Crystal & Space group & System & Functional & Remark & Result \\
\hline
boron phosphide & F$\bar{4}$3m, no. 216 & sodium interstitial at a coherent twin boundary (CTB) lying on (111), a rotation twin, charge +1, relative to its lowest site in the bulk on the polar fault's lower-energy side & PBEsol on rescaled r²SCAN geometries (VASP) & not checked against measurements; uncertain by about 0.005 eV from the potential step across the fault & site energy (0.1 Å from the fault's middle towards the anion face, beside 3 B and 3 P) -0.969 eV \\
amorphous InGaZnO4 with 6.9 OH per nm² & - & band of the bend of OH bonded to In and Zn (the lower in wavenumber of 2 such; one mode per cell) at the reacting site before the step O-H* + O-SiH2(NHtBu)* → (O)2SiH2* + tBuNH2 (earlier: SiH2(NHtBu)2 binds at O-H and loses NHtBu as tBuNH2), 1.2 nm² cell & rev-vdW-DF2 & such values missed their lab check in r2SCAN+rVV10; one small patch, and a learned potential made the glass; less sure, as it couples to atoms that were held & harmonic wavenumber 653 cm-1 \\
wurtzite AlN & P63mc & C on N's site next to S on N's site, charge +1, spin 1/2, about Cs symmetry, nucleus: Al with 3 N at 1.85 to 1.86 Å and 1 S at 2.21 Å, 3.15 Å from the atom with the most spin & HSE06 hybrid DFT & - & quadrupole coupling eQVzz/h of ²⁷Al 12.5 MHz; field-gradient asymmetry η 0.38; net spin on the atom (in its Voronoi cell) 0.001 electrons; net s spin on the atom (in its PAW sphere) 0.001 electrons \\
SiH$_{2}$I$_{2}$* → SiH$_{2}$I* + I* on Co/Si-terminated CoSi(100) with 1.3 iPr-amd per nm² & - & 1.56 nm² cell, iPr-amd: N,N'-diisopropylacetamidinate & RPBE//rev-vdW-DF2 & the clean surface's cell may differ in width & energy of the transition state less that on the clean surface, both relative to the gas 1.48 eV \\
the gas-phase dissociative electron attachment e⁻ + NiMe2(tmeda) → NiMe2⁻ + tmeda & - & tmeda: tetramethylethylenediamine & r²SCAN-D4//ωB97X-D3(BJ) & not checked against measurements & thermochemical threshold energy at 0 K 0.61 eV \\
amorphous InGaO_x (In/Ga = 2/1) & - & O atom (bonded to 2 In and 1 Ga; 3.40 Å from the defect) at an O vacancy holding two H (charge +2; as one H on metal and a hydroxyl; the missing O was bonded to 4 In; nearest metals In at 2.1 Å, In at 2.2 Å, In at 2.5 Å, In at 2.6 Å and Ga at 3.6 Å) & LAK on r²SCAN geometries & such values missed their lab check; a learned potential made the glass & quadrupole coupling C_Q of ¹⁷O 4.80 MHz \\
Cl-covered Si(100)-p(2×1) with all dimers doubly occupied (one Cl per dimer Si) & - & C atom (in C4H12O4Ti; bonded to 3 H and O; one of 4 alike) of reacted Ti(OMe)4 (turned into C4H12ClO4Ti (with Cl from the slab, on Si)), coverage 0.85 per nm² & HSE06 ΔSCF on r²SCAN+rVV10 geometries & not checked against measurements; other products may be lower & core-level C 1s binding-energy shift (relative to C bonded to 3 H and O in gaseous Ti(OMe)4) -0.12 eV \\
clean Mo(110) surface after addition of 3.6 S/nm² & - & recoil ejection of S from the surface, kick along the outward normal to the S atom, which has 4 S-Mo bonds to the surface and is outermost, 0.84 nm² cell at 0 K & RPBE on r²SCAN geometries & the same calculation in r2SCAN missed its lab check on differences between elements' cohesive energies & frozen-atom removal energy (to take neutral S far away with every atom frozen) 5.99 eV \\